Computed values

PBEsol + Kubo-Greenwood predicts that C atoms randomly occupying interstitial sites in tetragonal WSi2 (No. 139) (mean over directions with stationary atoms, 12.2 defects for every 100 sites of the host lattice) (remark: not checked against measurements; the true value may be far higher, owing to localization; the host has few or slow carriers, so it may be off severalfold; the interstitials may not be on their most stable site; another site could change it twofold or more; a cell changed shape, which a film might not allow) has a ρ0 of 398 μΩ·cm and a concentration-normalised residual resistivity of the defects of 33 μΩ cm per % of sites.
LDA + Kubo-Greenwood on PBEsol geometries gives the amorphous phase of W5Si3 (rapidly cooled from the melt, vibrations excluded) (remark: the same calculation in r2SCAN missed its lab check on glasses; a learned potential made the glass) a ρ_res of 164 μΩ·cm.
r2SCAN + Kubo-Greenwood on PBEsol geometries predicts that the amorphous phase of Ti36W54N10 (rapidly cooled from the melt, vibrations excluded) (remark: this method missed its lab check on glasses; its elements have begun to separate, so it may depend on the cell's size; a learned potential made the glass) has a ρ_res of 149 μΩ·cm.
r2SCAN + Kubo-Greenwood on PBEsol geometries predicts that the amorphous phase of Ir65Si35 (rapidly cooled from the melt, vibrations excluded) (remark: this method missed its lab check on glasses; not fully relaxed; a learned potential made the glass) has a ρ_res of 215 μΩ·cm.
LDA + Kubo-Greenwood on PBEsol geometries predicts that O atoms randomly occupying interstitial sites in cubic RuAl (No. 221) (mean over directions with stationary atoms, 6.1 defects for every 100 sites of the host lattice) (remark: not checked against measurements) has a ρ0 of 43.4 μΩ·cm and a concentration-normalised residual resistivity of the defects of 7.1 μΩ cm per % of sites.
r2SCAN + Kubo-Greenwood on PBEsol geometries gives vacancies created by randomly removing W atoms in tetragonal W2N (No. 141) (mean over directions with stationary atoms, defect-to-lattice-site ratio 6.2:100, or 9% of the tungsten positions) (remark: not checked against measurements) a ρ0 of 137 μΩ·cm and a concentration-normalised residual resistivity of the defects of 22 μΩ cm per % of sites.
LDA + Kubo-Greenwood on PBEsol geometries gives randomly placed C atoms on Si sites in CoSi (P213) (12.0 per 100 lattice sites, or 24% of the Si sites, atoms at rest, averaged over directions) (remark: not checked against measurements; unreliable and perhaps mostly an artifact, as the method gives even the perfect crystal a sizable resistivity; the host has few or slow carriers, so it may be off severalfold; many defects may have changed form on relaxing; not fully relaxed) a ρ0 of 402 μΩ·cm and a concentration-normalised residual resistivity of the defects of 34 μΩ cm per % of sites.
r2SCAN + Kubo-Greenwood on PBEsol geometries predicts that N atoms randomly occupying interstitial sites in tetragonal CuAl2 (No. 140) (mean over directions with stationary atoms, 6.2 defects for every 100 sites of the host lattice) (remark: not checked against measurements) has a ρ0 of 55.9 μΩ·cm and a concentration-normalised residual resistivity of the defects of 9.0 μΩ cm per % of sites.